Calculations on neutral Ni(Sc) in half-Heusler NiScSb [F-43m, No. 216] (24-atom supercell) with GGA-PBEsol (remark: doubtful: the moment doesn't fit the electron count, so bands are partly filled on this k-mesh) yield a M_tot per cell of 0.706 μ_B and a maximum local spin moment of 0.440 μ_B.
With PBE+D3(BJ), we obtain for the (001) facet of orthorhombic BaSi (barium monosilicide) [Cmcm, No. 63] (d_slab = 10.2 Å) (remark: doubtful: it includes the strain energy of another functional's geometry) a surface energy σ of 0.7 J/m2.